formula	symmetry	case	functional	remark	result
an adlayer of OH on Si-terminated tetragonal MoSi2(112)	-	1.24 nm² cell	rev-vdW-DF2	not checked against measurements; the surface itself rearranges; at best metastable in rev-vdW-DF2	average formation energy per adsorbate at a coverage of 14.5 nm⁻², relative to gas-phase H₂O and H₂ -0.98 eV; average formation energy per adsorbate at a coverage of 19.4 nm⁻², relative to gas-phase H₂O and H₂ -0.79 eV
*CH₃NH → *CH₂NH + *H on the N/Ti-terminated TiN(100) facet	-	-	harmonic transition-state theory on rev-vdW-DF2	this method missed its lab check on barriers	decadic logarithm of the forward rate coefficient in s⁻¹ at 200 °C 2.4; decadic logarithm of the forward rate coefficient in s⁻¹ at 300 °C 4.1; decadic logarithm of the forward rate coefficient in s⁻¹ at 400 °C 5.2; 300 °C reverse rate constant per site at unit coverages, log10(k/s⁻¹) 12.6
Al3Ti	I4/mmm	free-standing 0.44 nm thick (101) film, D022 structure, 5 atomic layers, both faces Al-terminated and cut 0.87 Å above the next Al layer	r2SCAN	this method missed its lab check on elements' work functions; magnetic here, unlike the bulk, perhaps spuriously	workfunction ϕ 4.02 eV
a-In–Ga–Zn–O with cation ratio In:Ga:Zn = 2:2:1	-	Ga atom (bonded to 4 O at 1.80 to 1.89 Å) (the higher in coupling of 2 such), non-defective cell, melt-quench realization 2	LAK on r²SCAN geometries	such values missed their lab check; a learned potential made the glass	nuclear quadrupole coupling constant C_Q of ⁷¹Ga -19.5 MHz
gaseous Co(OMe)2	-	name: dimethoxocobalt	ωB97M-V//ωB97X-D3(BJ)	not checked against measurements	vertical ionisation energy (VIE) 8.96 eV; adiabatic ionisation potential (AIP) 8.69 eV; EA_v 0.84 eV; AEA 1.22 eV; VDE (anion) 1.64 eV
HfO₂, tetragonal, S.G. P42/nmc, 50% of cation sites occupied by Zr	-	stress-free, Hf₁₆Zr₁₆O₆₄ SQS supercell, one configuration	r2SCAN	not checked against measurements	mean high-frequency relative permittivity 4.91
the reaction MoOCl* → MoCl* + O* on Mo(110)	-	-	RPBE//rev-vdW-DF2	-	reaction barrier measured from the adsorbed reactant 0.47 eV
adsorbed CHC(CF₃)O on Rh(111)	-	-	r²SCAN+rVV10//rev-vdW-DF2	the same calculation in rev-vdW-DF2 missed its lab check; the slab's lower magnetic state isn't used	ΔEf [CH₄(g)/H₂O(g)/HF(g)/H₂(g) reference] 4.80 eV
amorphous ZrO2 on amorphous Al2O3	-	Al atom (bonded to 5 O at 1.82 to 1.97 Å; 1.6 Å from the defect's centre; 0.1 Å into the amorphous ZrO2 from the interface) at an O vacancy (charge +1; spin moment 1 μB; 1.7 Å into the amorphous ZrO2 from the interface) in a stack	HSE06 ΔSCF	atoms' shifts narrowly missed their lab check; one small model of the interface; the mean of any spin-split line; includes a wider rearrangement of the stack; the carrier is trapped on other atoms nearby; the frozen core made Al's shifts 12% off in test molecules; includes this model's interface dipole	Al 2p CLS vs. mean BE inside defect-free a-Al₂O₃ 0.43 eV
an isolated pair of neutral C and Mn atoms	-	lowest electronic state found, relative to the separate atoms	scalar-relativistic CCSD(T)	not checked against measurements	energy relative to the separated atoms at R = 0.8 Å 54.31 eV; energy relative to the separated atoms at R = 0.9 Å 29.15 eV; energy relative to the separated atoms at R = 1 Å 15.21 eV; energy relative to the separated atoms at R = 1.1 Å 7.230 eV; energy relative to the separated atoms at R = 1.2 Å 2.568 eV; energy relative to the separated atoms at R = 1.3 Å -0.114 eV
cubic aluminium	Fm3̄m	isolated [100] nanowire with a diameter of 1.27 nm, made, temperature 300 K, axial current flow, 32 atoms in the 1D unit cell	RPBE on rescaled r²SCAN geometries	not checked against measurements	ballistic conductance 22.4 G₀; area-normalized ballistic conductance 1.31 ×10¹⁵ S/m²; ratio of ballistic conductance per cross-sectional area to that of the bulk 0.859; ratio of electrical conductivity to that of the bulk for a common constant relaxation time 0.599
hexagonal niobium disilicide	P6₂22	randomly distributed O interstitials, concentration of 3.2 per 100 host sites	r²SCAN on PBEsol geometries	-	approximate Nb share of the projected DOS at the Fermi level 85 %; approximate Si share of the projected DOS at the Fermi level 14 %; approximate O share of the projected DOS at the Fermi level 1 %